LiSr2RuN4 [P21/m] by r2SCAN meta-GGA => formation energy per atom -0.59 eV/atom